Calculated properties

Formula, Space group, Theory, Result
monoclinic BaLaCoTaO6, Cm, r2SCAN+U, mean Co spin magnetic moment including the spin polarization it induces 3 μB
monoclinic Ru-Rh-Pt compound RuRhPt6, C2/m, r2SCAN meta-GGA, mean Ru spin magnetic moment including the spin polarization it induces 1.72 μB; mean Rh spin magnetic moment including the spin polarization it induces 1.11 μB
orthorhombic calcium ruthenium oxide CaRuO4, Pbcn, r2SCAN meta-GGA, mean Ru spin magnetic moment including the spin polarization it induces 2 μB
tetragonal yttrium iron silicide YFe2Si2, I4/mmm, r2SCAN meta-GGA, mean Fe spin magnetic moment including the spin polarization it induces 2.51 μB